Computed values

IrSi (Pnma, No. 62), unsupported 1.25-nm-thick nanosheet with (101) faces, made, slab of 18 atomic planes cleaved to leave Ir 0.21 Å above the underlying Si plane on each face, conduction along [010] at 300 K by RPBE on rescaled r2SCAN geometries (remark: not checked against measurements; functionals differ widely on its moments) → ballistic-limit G/W 10.1 G₀/nm, ballistic conductance normalised to cross-sectional area 0.619 ×10¹⁵ S/m², ballistic G/A as a fraction of the bulk value 0.916, conductivity relative to bulk at the same constant relaxation time 0.728
Pt2Al3 (P-3m1, No. 164), unsupported 0.44-nm-thick nanosheet with (10-10) faces, made, 4 atomic layers thick, Al-terminated top and bottom, current in the [0001] direction at 300 K by RPBE on rescaled r2SCAN geometries (remark: not checked against measurements) → ballistic-limit G/W 0.793 G₀/nm, ballistic conductance normalised to cross-sectional area 0.139 ×10¹⁵ S/m², ballistic G/A as a fraction of the bulk value 0.430, conductivity relative to bulk at the same constant relaxation time 0.203
RuSi (Pm-3m, No. 221), unsupported 2.27-nm-thick nanosheet with (110) faces, made, 11 atomic layers thick, [001] transport direction, T = 300 K by PBEsol + non-self-consistent spin-orbit coupling on rescaled r2SCAN geometries (remark: not checked against measurements) → ballistic-limit G/W 17.3 G₀/nm, ballistic conductance normalised to cross-sectional area 0.592 ×10¹⁵ S/m², ballistic G/A as a fraction of the bulk value 1.35, conductivity relative to bulk at the same constant relaxation time 1.02
TiSi2 (Fddd, No. 70), unsupported 2.98-nm-thick nanosheet with (001) faces, made, a < b < c setting, 14 atomic layers thick, ordered F adlayer on the top surface at 5.1 atoms/nm², T = 300 K, transport along [1-10] by PBEsol on rescaled r2SCAN geometries (remark: not checked against measurements) → ballistic-limit G/W 17.7 G₀/nm, ballistic conductance normalised to cross-sectional area 0.460 ×10¹⁵ S/m², ballistic G/A as a fraction of the bulk value 0.737, conductivity relative to bulk at the same constant relaxation time 0.559, ballistic conductance normalized to the clean-film value in the same crystallographic direction 0.976
PtAl2 (Fm-3m, No. 225), unsupported 0.79-nm-thick nanosheet with (100) faces, made, 5 atomic layers thick, Al-terminated top and bottom, current in the [011] direction at 300 K by PBEsol on rescaled r2SCAN geometries (remark: not checked against measurements) → width-normalised ballistic conductance for a chemical potential shift of -0.2 eV 6.94 G₀/nm, width-normalised ballistic conductance for a chemical potential shift of -0.1 eV 7.38 G₀/nm, width-normalised ballistic conductance for a chemical potential shift of +0.1 eV 7.83 G₀/nm, width-normalised ballistic conductance for a chemical potential shift of +0.2 eV 7.82 G₀/nm
MoP (P-6m2), free-standing 0.65 nm thick (11-20) film, 4 atomic layers, with 5.6 O atoms/nm² adsorbed in an ordered layer on the top face, 300 K, current along [1-100] by RPBE on rescaled r2SCAN geometries (remark: not checked against measurements; a lower magnetic state may have been missed; functionals differ widely on its moments; very sensitive to the Fermi level) → width-normalised ballistic conductance for a chemical potential shift of -0.2 eV 2.39 G₀/nm, width-normalised ballistic conductance for a chemical potential shift of -0.1 eV 1.62 G₀/nm, width-normalised ballistic conductance for a chemical potential shift of +0.1 eV 2.49 G₀/nm, width-normalised ballistic conductance for a chemical potential shift of +0.2 eV 2.97 G₀/nm
ZrSi2 (Cmcm, No. 63), unsupported 2.48-nm-thick nanosheet with (010) faces, made, slab of 16 atomic planes cleaved to leave Si 2.14 Å above the underlying Zr plane on each face, conduction along [001] at 300 K by r2SCAN (remark: not checked against measurements) → width-normalised ballistic conductance for a chemical potential shift of -0.2 eV 15.6 G₀/nm, width-normalised ballistic conductance for a chemical potential shift of -0.1 eV 15.2 G₀/nm, width-normalised ballistic conductance for a chemical potential shift of +0.1 eV 13.0 G₀/nm, width-normalised ballistic conductance for a chemical potential shift of +0.2 eV 13.2 G₀/nm
WSi2 (I4/mmm), free-standing 1.14 nm thick (110) film, 5 atomic layers, with 5.6 H atoms/nm² adsorbed in an ordered layer on the top face, 300 K, current along [1-10] by PBEsol on rescaled r2SCAN geometries (remark: not checked against measurements) → width-normalised ballistic conductance for a chemical potential shift of -0.2 eV 7.43 G₀/nm, width-normalised ballistic conductance for a chemical potential shift of -0.1 eV 6.62 G₀/nm, width-normalised ballistic conductance for a chemical potential shift of +0.1 eV 6.94 G₀/nm, width-normalised ballistic conductance for a chemical potential shift of +0.2 eV 6.75 G₀/nm
AuAl2 (Fm-3m), free-standing 2.97 nm thick (110) film, 14 atomic layers, 300 K, current along [001] by PBEsol + non-self-consistent spin-orbit coupling on rescaled r2SCAN geometries (remark: not checked against measurements) → ballistic-limit G/W 18.5 G₀/nm, ballistic conductance normalised to cross-sectional area 0.483 ×10¹⁵ S/m², ballistic G/A as a fraction of the bulk value 0.731, conductivity relative to bulk at the same constant relaxation time 0.453
TaP (I41md), free-standing 1.14 nm thick (001) film, 8 atomic layers, unlike faces with the top one Ta-terminated, with 9 Cl atoms/nm² adsorbed in an ordered layer on the top face, 300 K, current along the more conductive in-plane <100> axis by PBEsol + non-self-consistent spin-orbit coupling on rescaled r2SCAN geometries (remark: not checked against measurements) → width-normalised ballistic conductance for a chemical potential shift of -0.2 eV 8.47 G₀/nm, width-normalised ballistic conductance for a chemical potential shift of -0.1 eV 7.97 G₀/nm, width-normalised ballistic conductance for a chemical potential shift of +0.1 eV 5.90 G₀/nm, width-normalised ballistic conductance for a chemical potential shift of +0.2 eV 4.41 G₀/nm
Re (P63/mmc, No. 194), unsupported 0.48-nm-thick nanosheet with (10-10) faces, made, 4-atomic-layer slab, Re termination on both sides, each cut 0.80 Å above the adjacent layer, 300 K, current ∥ [1-210] by PBEsol on rescaled r2SCAN geometries (remark: not checked against measurements) → ballistic-limit G/W 9.46 G₀/nm, ballistic conductance normalised to cross-sectional area 1.54 ×10¹⁵ S/m², ballistic G/A as a fraction of the bulk value 1.33, conductivity relative to bulk at the same constant relaxation time 1.27
Ru2Al3 (I4/mmm, No. 139), unsupported 0.65-nm-thick nanosheet with (110) faces, made, 3 atomic layers thick, [1-1-1] transport direction, T = 300 K by r2SCAN (remark: not checked against measurements) → ballistic-limit G/W 4.70 G₀/nm, ballistic conductance normalised to cross-sectional area 0.558 ×10¹⁵ S/m², ballistic G/A as a fraction of the bulk value 1.71, conductivity relative to bulk at the same constant relaxation time 1.51
CoSi (P213, No. 198), unsupported 1.75-nm-thick nanosheet with (100) faces, made, ordered adsorption of 5.2 N atoms per nm² on the upper surface of a film 32 atomic layers thick, both surfaces ending in Co/Si and cut 0.87 Å above the next Co/Si layer, current flow at 300 K along the in-plane <100> direction that conducts better by r2SCAN (remark: not checked against measurements; magnetic here, unlike the bulk, perhaps spuriously; functionals differ widely on its moments) → width-normalised ballistic conductance for a chemical potential shift of -0.2 eV 4.20 G₀/nm, width-normalised ballistic conductance for a chemical potential shift of -0.1 eV 2.66 G₀/nm, width-normalised ballistic conductance for a chemical potential shift of +0.1 eV 3.87 G₀/nm, width-normalised ballistic conductance for a chemical potential shift of +0.2 eV 4.10 G₀/nm
Ag (Fm-3m, No. 225), unsupported 0.71-nm-thick nanosheet with (111) faces, made, 3 layers of atoms, upper face decorated with ordered nitrogen adatoms (6.9 nm⁻²), J ∥ [10-1], T = 300 K by RPBE on rescaled r2SCAN geometries (remark: not checked against measurements) → ballistic-limit G/W 3.36 G₀/nm, ballistic conductance normalised to cross-sectional area 0.357 ×10¹⁵ S/m², ballistic G/A as a fraction of the bulk value 0.412, conductivity relative to bulk at the same constant relaxation time 0.233, ballistic conductance normalized to the clean-film value in the same crystallographic direction 0.395
TaSi2 (P6222, No. 180), unsupported 1.09-nm-thick nanosheet with (0001) faces, made, 5 atomic layers thick, [10-10] transport direction, T = 300 K by PBEsol + non-self-consistent spin-orbit coupling on rescaled r2SCAN geometries (remark: not checked against measurements) → width-normalised ballistic conductance for a chemical potential shift of -0.2 eV 6.38 G₀/nm, width-normalised ballistic conductance for a chemical potential shift of -0.1 eV 6.68 G₀/nm, width-normalised ballistic conductance for a chemical potential shift of +0.1 eV 8.03 G₀/nm, width-normalised ballistic conductance for a chemical potential shift of +0.2 eV 7.30 G₀/nm
TaN (P-6m2, No. 187), unsupported 3.05-nm-thick nanosheet with (10-10) faces, made, Ta-terminated upper face, dissimilar lower face, 24 atomic layers, I ∥ [1-210] at 300 K by PBEsol on rescaled r2SCAN geometries (remark: not checked against measurements) → width-normalised ballistic conductance for a chemical potential shift of -0.2 eV 13.9 G₀/nm, width-normalised ballistic conductance for a chemical potential shift of -0.1 eV 13.0 G₀/nm, width-normalised ballistic conductance for a chemical potential shift of +0.1 eV 9.11 G₀/nm, width-normalised ballistic conductance for a chemical potential shift of +0.2 eV 7.01 G₀/nm
Al3Sc (Pm-3m), free-standing 0.94 nm thick (111) film, 4 atomic layers, 300 K, current along [1-21] by r2SCAN (remark: not checked against measurements) → width-normalised ballistic conductance for a chemical potential shift of +0.2 eV 5.22 G₀/nm
TiAl (P4/mmm), free-standing 1.27 nm thick (110) film, indices of the four-atom cell, 9 atomic layers, both faces Al-terminated, 300 K, current along [001] by RPBE on rescaled r2SCAN geometries (remark: not checked against measurements; a lower magnetic state may have been missed) → width-normalised ballistic conductance for a chemical potential shift of -0.2 eV 9.54 G₀/nm, width-normalised ballistic conductance for a chemical potential shift of -0.1 eV 9.33 G₀/nm, width-normalised ballistic conductance for a chemical potential shift of +0.1 eV 8.53 G₀/nm, width-normalised ballistic conductance for a chemical potential shift of +0.2 eV 9.92 G₀/nm
Cu3Al (Pmmn, No. 59), unsupported 0.45-nm-thick nanosheet with (001) faces, made, [010] transport at 300 K, Al/Cu termination on both sides with the cut 0.77 Å above the next Cu layer, 4 atomic layers, axes chosen so that a is shorter than b by r2SCAN (remark: not checked against measurements) → width-normalised ballistic conductance for a chemical potential shift of -0.2 eV 7.56 G₀/nm, width-normalised ballistic conductance for a chemical potential shift of -0.1 eV 7.92 G₀/nm, width-normalised ballistic conductance for a chemical potential shift of +0.1 eV 8.42 G₀/nm, width-normalised ballistic conductance for a chemical potential shift of +0.2 eV 7.99 G₀/nm
Ti (P63/mmc, No. 194), unsupported 1.78-nm-thick nanosheet with (10-10) faces, made, 14-atomic-layer slab, Ti termination on both sides, each cut 0.85 Å above the adjacent layer, 300 K, current ∥ [1-210] by PBEsol on rescaled r2SCAN geometries (remark: not checked against measurements; functionals differ widely on its moments) → width-normalised ballistic conductance for a chemical potential shift of -0.2 eV 13.1 G₀/nm, width-normalised ballistic conductance for a chemical potential shift of -0.1 eV 15.0 G₀/nm, width-normalised ballistic conductance for a chemical potential shift of +0.1 eV 17.9 G₀/nm, width-normalised ballistic conductance for a chemical potential shift of +0.2 eV 22.6 G₀/nm
W2N (I41/amd, No. 141), unsupported 0.39-nm-thick nanosheet with (001) faces, made, 6-layer slab, W termination on both surfaces, cleavage plane 0.14 Å above the next N plane, 300 K, transport along the higher-conductance in-plane ⟨100⟩ direction by r2SCAN (remark: not checked against measurements) → ballistic-limit G/W 4.14 G₀/nm, ballistic conductance normalised to cross-sectional area 0.816 ×10¹⁵ S/m², ballistic G/A as a fraction of the bulk value 0.929, conductivity relative to bulk at the same constant relaxation time 1.30
Al3Hf (I4/mmm, No. 139), unsupported 0.81-nm-thick nanosheet with (101) faces, made, D022, 9 layers thick, both faces Al-terminated, termination plane 0.90 Å over the next Al layer, T = 300 K, conduction along [1-1-1] by RPBE on rescaled r2SCAN geometries (remark: not checked against measurements; partly reconstructed from the ideal cut) → width-normalised ballistic conductance for a chemical potential shift of -0.2 eV 4.47 G₀/nm, width-normalised ballistic conductance for a chemical potential shift of -0.1 eV 3.49 G₀/nm, width-normalised ballistic conductance for a chemical potential shift of +0.1 eV 3.24 G₀/nm, width-normalised ballistic conductance for a chemical potential shift of +0.2 eV 4.28 G₀/nm
Ir (Fm-3m, No. 225), unsupported 3.95-nm-thick nanosheet with (110) faces, made, 29 atomic layers thick, [001] transport direction, T = 300 K by PBEsol on rescaled r2SCAN geometries (remark: not checked against measurements; a lower magnetic state may have been missed) → ballistic-limit G/W 67.8 G₀/nm, ballistic conductance normalised to cross-sectional area 1.34 ×10¹⁵ S/m², ballistic G/A as a fraction of the bulk value 0.649, conductivity relative to bulk at the same constant relaxation time 0.428
Nb3Al (Pm-3n, No. 223), unsupported 1.09-nm-thick nanosheet with (111) faces, made, 15 atomic layers thick, Al-terminated top and bottom, current in the [10-1] direction at 300 K by PBEsol + non-self-consistent spin-orbit coupling on rescaled r2SCAN geometries (remark: not checked against measurements) → ballistic-limit G/W 3.17 G₀/nm, ballistic conductance normalised to cross-sectional area 0.227 ×10¹⁵ S/m², ballistic G/A as a fraction of the bulk value 0.243, conductivity relative to bulk at the same constant relaxation time 0.112
NbAs (I41md), free-standing 2.95 nm thick (001) film, 20 atomic layers, unlike faces with the top one Nb-terminated, with 8.3 H atoms/nm² adsorbed in an ordered layer on the top face, 300 K, current along the more conductive in-plane <100> axis by PBEsol on rescaled r2SCAN geometries (remark: not checked against measurements; functionals differ widely on its moments) → ballistic-limit G/W 9.55 G₀/nm, ballistic conductance normalised to cross-sectional area 0.253 ×10¹⁵ S/m², ballistic G/A as a fraction of the bulk value 4.66, conductivity relative to bulk at the same constant relaxation time 3.60, ballistic conductance normalized to the clean-film value in the same crystallographic direction 1.06
OsSi (Pm-3m, No. 221), unsupported 0.76-nm-thick nanosheet with (111) faces, made, 9 atomic layers thick, Si-terminated top and bottom, current in the [10-1] direction at 300 K by RPBE on rescaled r2SCAN geometries (remark: not checked against measurements) → width-normalised ballistic conductance for a chemical potential shift of -0.2 eV 7.93 G₀/nm, width-normalised ballistic conductance for a chemical potential shift of -0.1 eV 6.83 G₀/nm, width-normalised ballistic conductance for a chemical potential shift of +0.1 eV 5.19 G₀/nm, width-normalised ballistic conductance for a chemical potential shift of +0.2 eV 3.99 G₀/nm
NbP (I41md, No. 109), unsupported 0.66-nm-thick nanosheet with (112) faces, made, 6-atomic-layer slab with inequivalent surfaces, ordered N overlayer adsorbed on the Nb-terminated top at a coverage of 3.4 atoms nm⁻², current in the [1-10] direction at 300 K by PBEsol + non-self-consistent spin-orbit coupling on rescaled r2SCAN geometries (remark: not checked against measurements; functionals differ widely on its moments; very sensitive to the Fermi level) → width-normalised ballistic conductance for a chemical potential shift of -0.2 eV 2.24 G₀/nm, width-normalised ballistic conductance for a chemical potential shift of -0.1 eV 2.00 G₀/nm, width-normalised ballistic conductance for a chemical potential shift of +0.1 eV 3.18 G₀/nm, width-normalised ballistic conductance for a chemical potential shift of +0.2 eV 3.40 G₀/nm
Co (P63/mmc), free-standing 2.98 nm thick (10-10) film, 28 atomic layers, both faces Co-terminated and cut 0.71 Å above the next layer, 300 K, current along [1-210] by RPBE on rescaled PBEsol geometries (remark: not checked against measurements; a lower magnetic state may have been missed) → width-normalised ballistic conductance for a chemical potential shift of -0.2 eV 39.8 G₀/nm, width-normalised ballistic conductance for a chemical potential shift of -0.1 eV 40.8 G₀/nm, width-normalised ballistic conductance for a chemical potential shift of +0.1 eV 43.2 G₀/nm, width-normalised ballistic conductance for a chemical potential shift of +0.2 eV 44.3 G₀/nm
CuAl2 (I4/mcm, No. 140), unsupported 1.1-nm-thick nanosheet with (100) faces, made, atomic layers: 11, termination: Al on both faces, as-cut spacing to next Al layer: 1.09 Å, adsorbate: ordered Cl on top face, coverage: 3.5 atoms/nm², temperature: 300 K, transport direction: [001] by PBEsol on rescaled r2SCAN geometries (remark: not checked against measurements; partly reconstructed from the ideal cut) → width-normalised ballistic conductance for a chemical potential shift of -0.2 eV 12.6 G₀/nm, width-normalised ballistic conductance for a chemical potential shift of -0.1 eV 12.8 G₀/nm, width-normalised ballistic conductance for a chemical potential shift of +0.1 eV 11.1 G₀/nm, width-normalised ballistic conductance for a chemical potential shift of +0.2 eV 10.7 G₀/nm
HfSi2 (Cmcm, No. 63), unsupported 1.7-nm-thick nanosheet with (010) faces, made, slab of 11 atomic planes cleaved to leave Si 2.10 Å above the underlying Hf plane on each face, conduction along [001] at 300 K by r2SCAN (remark: not checked against measurements) → ballistic-limit G/W 11.9 G₀/nm, ballistic conductance normalised to cross-sectional area 0.544 ×10¹⁵ S/m², ballistic G/A as a fraction of the bulk value 1.30, conductivity relative to bulk at the same constant relaxation time 1.17
PtAl (P213), free-standing 1.22 nm thick (100) film, 10 atomic layers, both faces Al/Pt-terminated and cut 0.92 Å above the next Al/Pt layer, with 4.2 Cl atoms/nm² adsorbed in an ordered layer on the top face, 300 K, current along the less conductive in-plane <100> axis by RPBE on rescaled r2SCAN geometries (remark: not checked against measurements) → ballistic-limit G/W 4.08 G₀/nm, ballistic conductance normalised to cross-sectional area 0.256 ×10¹⁵ S/m², ballistic G/A as a fraction of the bulk value 1.10, conductivity relative to bulk at the same constant relaxation time 1.01, ballistic conductance normalized to the clean-film value in the same crystallographic direction 0.800
Ta2N (P-3m1, No. 164), unsupported 2.45-nm-thick nanosheet with (0001) faces, made, slab of 15 atomic planes cleaved to leave Ta 1.26 Å above the underlying N plane on each face, conduction along [11-20] at 300 K by PBEsol + non-self-consistent spin-orbit coupling on rescaled r2SCAN geometries (remark: not checked against measurements) → width-normalised ballistic conductance for a chemical potential shift of -0.2 eV 20.4 G₀/nm, width-normalised ballistic conductance for a chemical potential shift of -0.1 eV 18.7 G₀/nm, width-normalised ballistic conductance for a chemical potential shift of +0.1 eV 16.7 G₀/nm, width-normalised ballistic conductance for a chemical potential shift of +0.2 eV 16.2 G₀/nm